Simulation summary

Calculations on an O atom (neighbours Ga at 1.91 Å (which has 5 O), In at 2.07 Å (5 O), In at 2.12 Å (5 O); 2.42 Å from the defect) at an O vacancy (charge +2; the missing O was bonded to 3 In and 1 Zn; nearest metals In at 2.2 Å, In at 2.3 Å, In at 2.6 Å, Zn at 2.7 Å and Ga at 3.1 Å) in a-InGaZnO4 cooled at a rate of 3 × 10¹² K/s with LAK ΔSCF on r²SCAN geometries (remark: not checked against measurements; a learned potential made the glass; without the cell's charged background, about 0.2 eV higher per unit of positive charge) yield a core-level O 1s binding-energy shift (relative to its element's mean in the defect-free film) of 0.12 eV.
With PBEsol ΔSCF on HSE06 geometries, we obtain for an O atom (bonded to 1 Si at 1.61 Å and 1 Ti at 1.88 Å with an angle of 140°; bonded to the added Ti; 0.2 Å into the amorphous SiO2 from the interface) at Ti on Hf's site (charge -1; spin moment 1 μB; at the interface) in a stack of amorphous HfO2 on amorphous SiO2 (remark: atoms' shifts narrowly missed their lab check; one small model of the interface; the mean of any spin-split line; includes a wider rearrangement of the stack) a core-level O 1s binding-energy shift (relative to the same atom without the defect) of -0.41 eV.
With HSE06 ΔSCF on r²SCAN geometries, we obtain for an O atom (neighbours Zn at 1.91 Å (which has 4 O), Ga at 1.95 Å (6 O), Ga at 1.97 Å (4 O); 2.42 Å from the defect) at interstitial H (charge -1; as H on metal; nearest metals In at 1.8 Å, Ga at 1.9 Å, Zn at 3.3 Å, In at 3.4 Å and In at 3.4 Å) in amorphous InGaZnO_x (In/Ga/Zn molar ratio 2/2/1) (remark: not checked against measurements; a learned potential made the glass; usually not the lowest form at this charge; includes a lasting rearrangement of the glass; without the cell's charged background, about 0.2 eV higher per unit of positive charge) a core-level O 1s binding-energy shift (relative to its element's mean in the defect-free film) of -0.57 eV.
Calculations on O_i in gallium monoarsenide (GaAs) (charge 0, atom: O with 1 As at 1.76 Å and 1 Ga at 1.83 Å, part of the defect) with r²SCAN ΔSCF (remark: such values missed their lab check; one k-point can split like atoms by about 0.3 eV) yield a core-level O 1s binding-energy shift (relative to O on As's site at charge +1) of -1.02 eV, an initial-state part of the O 1s shift (relative to O on As's site at charge +1) of -1.49 eV and a final-state (screening) part of the O 1s shift (relative to O on As's site at charge +1) of 0.47 eV.
Calculations on an O atom (bonded to 1 Zr at 2.08 Å and 2 Hf at 2.10 to 2.23 Å; 1.9 Å into the orthorhombic Hf0.5Zr0.5O2 from the interface) in a stack of (100)-oriented orthorhombic Hf0.5Zr0.5O2 on amorphous SiO2 with PBEsol ΔSCF on HSE06 geometries (remark: atoms' shifts narrowly missed their lab check; one small model of the interface; the alloy is an ordered stand-in) yield a core-level O 1s binding-energy shift (relative to the mean line inside the orthorhombic Hf0.5Zr0.5O2) of 0.04 eV, an initial-state part of the O 1s shift (relative to the mean line inside the orthorhombic Hf0.5Zr0.5O2) of 0.05 eV and a final-state (screening) part of the O 1s shift (relative to the mean line inside the orthorhombic Hf0.5Zr0.5O2) of -0.01 eV.
Calculations on an O atom (bonded to 2 Al at 1.69 to 1.72 Å with an angle of 141°; 2.5 Å from the defect's centre; 2.6 Å into the amorphous Al2O3 from the electrode's outer plane) at a Mo vacancy (0.3 Å outside the electrode's outer plane) in a stack of Mo(110)/amorphous Al2O3/Mo(110) with an excess of 6.2 O atoms nm⁻² with PBEsol ΔSCF on r²SCAN geometries (remark: atoms' shifts narrowly missed their lab check; one small model of the interface; the stack has a lower, rebuilt form) yield a core-level O 1s binding-energy shift (relative to the same atom without the defect) of -0.74 eV, an initial-state part of the O 1s shift (relative to the same atom without the defect) of -1.17 eV and a final-state (screening) part of the O 1s shift (relative to the same atom without the defect) of 0.43 eV.
With HSE06 ΔSCF on r²SCAN+rVV10 geometries, we obtain for an O atom (bonded to C; O-C 1.15 Å; one of 2 alike) of intact adsorbed Co(CO)3(NO) on p(2×2) asymmetric-dimer reconstruction of clean Si(100) (coverage 0.85 per nm²) (remark: not checked against measurements; less sure, as electrons probably drifted into a level that the hole pulls down) a core-level O 1s binding-energy shift (relative to O bonded to C in gaseous Co(CO)3(NO)) of -2.10 eV.
Calculations on an O atom (bonded to 2 Si at 1.59 Å with an angle of 174°; 3.2 Å from the defect's centre; 2.2 Å into the amorphous SiO2 from the interface) at a Si dangling bond (backed by three C) with added F (charge 0; 0.2 Å into the 4H-SiC from the interface) in a stack of SiO2/4H-SiC(11-20) interface with r²SCAN ΔSCF on HSE06 geometries (remark: atoms' shifts narrowly missed their lab check; one small model of the interface) yield a core-level O 1s binding-energy shift (relative to the same atom without the defect) of -0.13 eV.
With HSE06 ΔSCF on r²SCAN geometries, we obtain for Br on O's site in monoclinic HfO2 [P21/c] (charge +1, on the O site with 3 Hf at 2.04 to 2.14 Å, atom: O with 4 Hf at 2.02 to 2.27 Å, 4.4 Å from the defect) (remark: such values missed their lab check) a core-level O 1s binding-energy shift (relative to the same site in the perfect crystal) of 0.67 eV and a core-level O 1s binding-energy shift (relative to the mean over O's sites in the perfect crystal) of 0.93 eV.
Calculations on an O atom (bonded to 1 Ga at 1.87 Å, 2 Zn at 2.04 to 2.17 Å and 1 In at 2.17 Å; 3.5 Å from the defect's centre; 4.1 Å into the amorphous InGaZnO4 from the interface) at interstitial H (charge +1; 4.7 Å into the amorphous InGaZnO4 from the interface) in a stack of amorphous Al2O3 on amorphous InGaZnO4 with r²SCAN ΔSCF on HSE06 geometries (remark: atoms' shifts narrowly missed their lab check; one small model of the interface; includes a wider rearrangement of the stack; not converged with the cell's size) yield a core-level O 1s binding-energy shift (relative to the mean line inside the amorphous InGaZnO4 without the defect) of 1.02 eV.
With LAK ΔSCF on r²SCAN geometries, we obtain for an O atom (neighbours Zn at 1.83 Å (which has 4 O), Zn at 1.90 Å (4 O), Zn at 1.90 Å (4 O); 3.15 Å from the defect) at an O vacancy (charge 0; the missing O was bonded to 4 Zn; nearest metals Zn at 1.4 Å, Zn at 1.9 Å, Zn at 1.9 Å, Ga at 3.3 Å and Zn at 3.5 Å) in a-Ga-Zn-O (cation ratio Ga:Zn = 1:5) (remark: not checked against measurements; a learned potential made the glass) a core-level O 1s binding-energy shift (relative to its element's mean in the defect-free film) of -0.84 eV.
With PBEsol ΔSCF on r²SCAN geometries, we obtain for a Va_O-Va_Si pair in zircon-type ZrSiO4 (charge -2, atom: O with 2 Zr at 1.92 to 2.02 Å, 1.7 Å from the defect) (remark: such values missed their lab check) a core-level O 1s binding-energy shift (relative to the perfect crystal) of -2.68 eV.
Calculations on an O atom (neighbours Ga at 1.87 Å (which has 5 O), Ga at 1.89 Å (5 O), Ga at 1.89 Å (4 O); 2.71 Å from the defect) at an O vacancy (charge +2; the missing O was bonded to 3 Ga; nearest metals Ga at 1.9 Å, Ga at 2.1 Å, Ga at 2.3 Å, Ga at 3.0 Å and Ga at 3.1 Å) in non-crystalline Ga2O3 with LAK ΔSCF on r²SCAN geometries (remark: not checked against measurements; a learned potential made the glass; includes a lasting rearrangement of the glass; without the cell's charged background, about 0.2 eV higher per unit of positive charge) yield a core-level O 1s binding-energy shift (relative to its element's mean in the defect-free film) of 0.24 eV.
Calculations on an O atom (bonded to 2 Si at 1.59 to 1.61 Å with an angle of 134°; 4.1 Å from the defect's centre; 0.7 Å into the amorphous SiO2 from the interface) at an O vacancy (charge 0; 2.7 Å into the amorphous SiO2 from the interface) in a stack of layer of SiO2 on top of Si3N4 with PBEsol ΔSCF on HSE06 geometries (remark: atoms' shifts narrowly missed their lab check; one small model of the interface) yield a core-level O 1s binding-energy shift (relative to the same atom without the defect) of -0.01 eV, an initial-state part of the O 1s shift (relative to the same atom without the defect) of -0.04 eV and a final-state (screening) part of the O 1s shift (relative to the same atom without the defect) of 0.03 eV.
Calculations on an O atom (neighbours In at 2.11 Å (which has 5 O), In at 2.15 Å (6 O), In at 2.31 Å (6 O)) in amorphous InGaZnO_x (In/Ga/Zn molar ratio 5/1/3) (defect-free, quenched sample 1) with LAK ΔSCF on r²SCAN geometries (remark: not checked against measurements; a learned potential made the glass) yield a core-level O 1s binding-energy shift (relative to its element's mean in the defect-free film) of -0.53 eV.
Calculations on the O atom (of those within 4 Å) whose 1s level changes most at an O vacancy holding one H (charge -1; with two electrons trapped on metals) in amorphous In-Ga oxide (In:Ga = 3:1) with HSE06 ΔSCF on r²SCAN geometries (remark: not checked against measurements; a learned potential made the glass; without the cell's charged background, about 0.2 eV higher per unit of positive charge; most sites may ionize in a larger cell; some sites include a lasting rearrangement of the glass; most sites are probably less stable than at charge +1) yield a core-level O 1s binding-energy shift (relative to its element's mean in the defect-free film, mean over 9 sites) of -0.29 eV, a core-level O 1s binding-energy shift (relative to its element's mean in the defect-free film, lowest of 9 sites) of -0.93 eV, a core-level O 1s binding-energy shift (relative to its element's mean in the defect-free film, highest of 9 sites) of 0.47 eV, a core-level O 1s binding-energy shift (relative to its element's mean in the defect-free film, mean over the 4 sites where it's bonded to 2 In and 1 Ga) of -0.10 eV and a core-level O 1s binding-energy shift (relative to its element's mean in the defect-free film, mean over the 4 sites where it's bonded to 3 In) of -0.57 eV.
Calculations on an O atom (bonded to 3 Al at 1.83 to 1.90 Å; 2.6 Å from the defect's centre; 4.1 Å into the amorphous Al2O3 from the interface) at an O vacancy (charge 0; 5.8 Å into the amorphous Al2O3 from the interface) in a stack of Al2O3-covered, cation-terminated In0.5Ga0.5As(001) with r²SCAN ΔSCF on HSE06 geometries (remark: atoms' shifts narrowly missed their lab check; one small model of the interface; the alloy is an ordered stand-in) yield a core-level O 1s binding-energy shift (relative to the mean line inside the amorphous Al2O3 without the defect) of -0.29 eV.
With LAK ΔSCF on r²SCAN geometries, we obtain for an O atom (bonded to 3 W at 2.09 to 2.15 Å and 1 Hf at 2.25 Å; 1.4 Å outside the electrode's outer plane) in a stack of W(110)/amorphous HfO2/W(110) with an excess of 6.2 O atoms nm⁻² (remark: atoms' shifts narrowly missed their lab check; one small model of the interface; the stack has a lower, rebuilt form; the shift's zero is unsure by a few tenths of an eV) a core-level O 1s binding-energy shift (relative to the mean line 3 to 5.5 Å from the metal in the amorphous HfO2) of -0.05 eV.
Calculations on an O atom (bonded to C and Hf; accepting an H bond from O; one of 3 alike) of intact adsorbed Hf(OMe)4 on (0001)-oriented α-Al2O3 with its surface hydroxylated to 15.3 bridging OH per nm² (coverage 0.73 per nm²) with r²SCAN ΔSCF on r²SCAN+rVV10 geometries (remark: not checked against measurements) yield a core-level O 1s binding-energy shift (relative to O bonded to C and Hf in gaseous Hf(OMe)4) of -1.81 eV, an initial-state part of the O 1s shift (relative to O bonded to C and Hf in gaseous Hf(OMe)4) of -0.98 eV and a final-state (screening) part of the O 1s shift (relative to O bonded to C and Hf in gaseous Hf(OMe)4) of -0.83 eV.
Calculations on an O atom (bonded to C; O-C 1.17 Å) of intact adsorbed Co(CO)3(NO) on bare NiAl(110) (coverage 1.08 per nm²) with RPBE ΔSCF on r²SCAN+rVV10 geometries (remark: not checked against measurements) yield a core-level O 1s binding-energy shift (relative to O bonded to C in gaseous Co(CO)3(NO), after adding the adsorbate-free surface's work function) of -3.89 eV.
Calculations on an O_i-O_i pair in quartz (silicon(IV) oxide) [No. 154] (charge -2, atom: O with 1 O at 1.48 Å and 1 Si at 1.76 Å, part of the defect) with r²SCAN ΔSCF (remark: such values missed their lab check) yield a core-level O 1s binding-energy shift (relative to the perfect crystal) of -3.10 eV, an initial-state part of the O 1s shift (relative to the perfect crystal) of -2.46 eV and a final-state (screening) part of the O 1s shift (relative to the perfect crystal) of -0.64 eV.
With r²SCAN ΔSCF on r²SCAN+rVV10 geometries, we obtain for an O atom (in CHO2; bonded to C, and to Rh of the surface) of reacted HCOOH (split into CHO2 (on Rh) and H (on Rh)) on adsorbate-free Rh (111) facet (coverage 1.01 per nm²) (remark: not checked against measurements; other products may be lower) a core-level O 1s binding-energy shift (relative to O bonded to C in gaseous HCOOH, after adding the adsorbate-free surface's work function) of -2.81 eV, an initial-state part of the O 1s shift (relative to O bonded to C in gaseous HCOOH, after adding the adsorbate-free surface's work function) of 1.31 eV and a final-state (screening) part of the O 1s shift (relative to O bonded to C in gaseous HCOOH, after adding the adsorbate-free surface's work function) of -4.12 eV.
With RPBE ΔSCF on r²SCAN+rVV10 geometries, we obtain for an O atom (bonded to C, and to Ti of the surface) of intact adsorbed tBuCOOH on clean TiN(100) slab (coverage 0.86 per nm²) (remark: not checked against measurements; at best metastable, as a reacted form is lower; the hole is probably overscreened in this small cell) a core-level O 1s binding-energy shift (relative to O bonded to C in gaseous tBuCOOH, after adding the adsorbate-free surface's work function) of -3.88 eV.
With r²SCAN ΔSCF on r²SCAN+rVV10 geometries, we obtain for an O atom (bonded to H and C, and to Ti of the surface) of intact adsorbed MeOH on bare (001) surface of C54-TiSi2 (coverage 0.64 per nm²) (remark: not checked against measurements; the thin slab distorts; the surface is metastable, as it has a lower form) a core-level O 1s binding-energy shift (relative to O bonded to H and C in gaseous MeOH, after adding the adsorbate-free surface's work function) of -0.99 eV, an initial-state part of the O 1s shift (relative to O bonded to H and C in gaseous MeOH, after adding the adsorbate-free surface's work function) of 2.15 eV and a final-state (screening) part of the O 1s shift (relative to O bonded to H and C in gaseous MeOH, after adding the adsorbate-free surface's work function) of -3.14 eV.